Calculated properties

HSE06 run on a regular Si-O bond near the interface of amorphous SiO2 on amorphous InGaZnO4, 0.1 Å into the amorphous InGaZnO4 from interface 2, total charge 0, reaction: Si-O + H2O → Si-OH + H-O (remark: one path at one site in one model; not checked against measurements) finished: EIS − E(site⁰) − E(H₂O, gas) = 0.50 eV, ETS − E(site⁰) − E(H₂O, gas) = 2.01 eV
r²SCAN+rVV10 run on an O vacancy near the interface of Si4O5N2 on Si(001), 1.9 Å into the amorphous Si4O5N2 from interface 1, total charge 0, reaction: among the atoms of Si-Si + H2O, a step that breaks Si-Si and O-H and forms Si-H and Si-H (remark: one path at one site in one model; not checked against measurements) finished: EIS − E(site⁰) − E(H₂O, gas) = 0.36 eV, final-state energy relative to the isolated neutral site and gas-phase H₂O = 0.52 eV
HSE06 run on intact Zn–O bond near the amorphous Al₂O₃/amorphous InGa₃Zn₂O₈ interface, 0.5 Å into the amorphous InGa3Zn2O8 from interface 2, total charge 0, reaction: among the atoms of Zn-O + H2O, a step that breaks O-Al, Al-O and O-H and forms In-O, O-Al and O-H (remark: one path at one site in one model; not checked against measurements) finished: EIS − E(site⁰) − E(H₂O, gas) = 0.35 eV, final-state energy relative to the isolated neutral site and gas-phase H₂O = 0.60 eV
HISS run on O vacancy near the interface of HfO2/SiO2 on Si(001) (model 2), 0.8 Å into the amorphous SiO2 from interface 1, the upper (001) face of Si against SiO2, total charge 0, reaction: Si-Si + H2O → Si-OH + H-Si (remark: one path at one site in one model; not checked against measurements) finished: EIS − E(site⁰) − E(H₂O, gas) = 0.01 eV, ETS − E(site⁰) − E(H₂O, gas) = 1.04 eV, final-state energy relative to the isolated neutral site and gas-phase H₂O = -1.93 eV
HSE06 run on intact Zn–O bond near the amorphous HfO₂/amorphous InGa₃Zn₂O₈ interface, 0.3 Å into the amorphous HfO2 from interface 1, total charge 0, reaction: Zn-O + H2O → Zn-OH + H-O (remark: one path at one site in one model; an end point may not be fully relaxed; not checked against measurements) finished: EIS − E(site⁰) − E(H₂O, gas) = 0.05 eV, ETS − E(site⁰) − E(H₂O, gas) = 1.18 eV
r2SCAN run on intact Zn–O bond near the amorphous HfO₂/amorphous InGaZn₄O₇ interface, 0.2 Å into the amorphous HfO2 from interface 1, total charge 0, reaction: among the atoms of Zn-O + H2O, a step that breaks O-Hf and O-H and forms Ga-O, Zn-O, Zn-O, O-Hf and O-H (remark: one path at one site in one model; not checked against measurements) finished: EIS − E(site⁰) − E(H₂O, gas) = -0.26 eV
RPBE run on intact Hf–O bond near the amorphous HfO₂/amorphous In₂O₃ interface, 1.5 Å into the amorphous HfO2 from interface 2, total charge 0, reaction: Hf-O + H2O → Hf-OH + H-O (remark: one path at one site in one model; the bonds that change differ from those named; not checked against measurements) finished: EIS − E(site⁰) − E(H₂O, gas) = 0.86 eV, ETS − E(site⁰) − E(H₂O, gas) = 1.41 eV, final-state energy relative to the isolated neutral site and gas-phase H₂O = 1.00 eV
r²SCAN+rVV10 run on a regular Si-O bond near the interface of Al2O3 on Si(001), 0.0 Å into the Si from interface 1, the upper (001) face of Si against Al2O3, total charge 0, reaction: Si-O + H2O → Si-OH + H-O (remark: one path at one site in one model; the bonds that change differ from those named; not checked against measurements) finished: EIS − E(site⁰) − E(H₂O, gas) = -0.50 eV, ETS − E(site⁰) − E(H₂O, gas) = 1.63 eV, final-state energy relative to the isolated neutral site and gas-phase H₂O = 0.77 eV